Simulation summary

- Ge(100)-(2×1), with one OH and one H on each dimer, and every OH on the same side of the row, band of the Ge-H stretch of GeH bonded to three Ge (one mode per cell) at the reacting site before the step O-H* + Hf(NMe2)4 → O-Hf(NMe2)3* + HNMe2, 1.3 nm² cell: PBEsol (remark: not checked against measurements) infrared intensity (per cell, field normal to the surface) 17 km/mol
- amorphous SiO2 with 4.1 OH per nm², band of the bend of OH bonded to Si (mixed with the Si-O stretch of OH bonded to Si; motion of the slab's own bonds; the 4th highest in wavenumber of 4 such; 3 modes per cell), 1.5 nm² cell: PBEsol (remark: not checked against measurements; one small patch, and a learned potential made the glass; less sure, as it couples to atoms that were held) infrared intensity (per cell, field normal to the surface) 110 km/mol
- otherwise H-covered Si(001)-2×1, band of the antisymmetric deformation of SiH3 bonded to Ge (2 modes per cell) at the reacting site after the step SiH3CH3(g) → SiH3* + CH3* (at neighbouring atoms of two dimers in one row (bare Ge and bare Ge)), 2.4 nm² cell: PBEsol (remark: not checked against measurements; the product may have lower forms; rough, from few k-points) infrared intensity (per cell, summed over both in-plane directions) 120 km/mol
- hydroxylated α-Al2O3(0001) with a bridging OH density of 15.3 nm⁻², band of the umbrella of CH3 bonded to Si (3 modes per cell) at the reacting site after the step O-H* + SiMe3Cl → O-SiMe3* + HCl, 1.4 nm² cell: PBEsol (remark: not checked against measurements; the product may have lower forms; rough, from few k-points) infrared intensity (per cell, summed over both in-plane directions) 96 km/mol
- hydroxylated monoclinic HfO2(-111), with 2.3 terminal OH and 2.3 bridging OH per nm², band of the skeletal bend at S bonded to C and two Hf (mixed with the skeletal bend at Hf bonded to six O and S; skeletal bend at CH2 bonded to C and S; one mode per cell) at the reacting site after the step OH* + EtSH → SEt* + H2O, 1.3 nm² cell: rev-vdW-DF2 (remark: not checked against measurements; the product may have lower forms) infrared intensity (per cell, field normal to the surface) 0.4 km/mol
- AlN(10-10), with one NH2 on each top Al and one H on each top N, band of the rock of CH3 bonded to N (mixed with the Hf-N stretch of N bonded to two C and Hf; the 3rd highest in wavenumber of 3 such; one mode per cell) at the reacting site after the step N-H* + Hf(NMe2)4 → N-Hf(NMe2)3* + HNMe2, 0.9 nm² cell: rev-vdW-DF2 (remark: not checked against measurements; the product may have lower forms) infrared intensity (per cell, field normal to the surface) 4.3 km/mol
- a-Si3N4 with 4.3 NH2 sites/nm² and 4.3 NH sites/nm², band of the antisymmetric Si-N stretch of NH bonded to two Si (one mode per cell), 1.2 nm² cell: PBEsol (remark: not checked against measurements; one small patch, and a learned potential made the glass) infrared intensity (per cell, field normal to the surface) 0.6 km/mol
- H-covered In0.5Ga0.5P(001)-2×2, band of the P-P stretch of PH2 bonded to P (mixed with the motion of the slab's own bonds; one mode per cell) at the reacting site after the step PH3(g) + H* → PH2* + H2(g) (at a surface P atom; with one H on each dimer), 1.3 nm² cell: PBEsol (remark: not checked against measurements; the product may have lower forms) infrared intensity (per cell, field normal to the surface) 0.0 km/mol
- clean Si0.75Ge0.25(001)-2×1, band of the antisymmetric Ge-H stretch of GeH3 bonded to Si (one mode per cell) at the reacting site after the step GeH4(g) → GeH3* + H* (at the two atoms of one dimer (bare Si and bare Si)), 2.4 nm² cell: PBEsol (remark: not checked against measurements; the product may have lower forms; rough, from few k-points) infrared intensity (per cell, summed over both in-plane directions) 170 km/mol
- adsorbate-free Ru(0001), band of the C-H stretch of CH3 bonded to N (the 4th highest in wavenumber of 5 such; 2 modes per cell) at the reacting site after the step Hf(NMe2)4 → Hf(NMe2)3* + NMe2*, 1.0 nm² cell: rev-vdW-DF2 (remark: not checked against measurements; the product may have lower forms) infrared intensity (per cell, field normal to the surface) 0.2 km/mol
- GaAs(100)-(2×2), ending in As dimers with one H each, band of the bend of AsH bonded to As and two Ga (the lower in wavenumber of 2 such; 4 modes per cell), 1.3 nm² cell: rev-vdW-DF2 (remark: not checked against measurements) infrared intensity (per cell, field normal to the surface) 0.0 km/mol
- otherwise H-covered 3C-SiC(001)-2×1, band of the bend of SiH bonded to two C and Si (the lower in wavenumber of 2 such; one mode per cell) at the reacting site before the step C2H2(g) → C2H2* (at the two atoms of one dimer (bare Si and bare Si)), 1.5 nm² cell: r²SCAN+rVV10 (remark: not checked against measurements; less sure, as it couples to atoms that were held) infrared intensity (per cell, field normal to the surface) 0.5 km/mol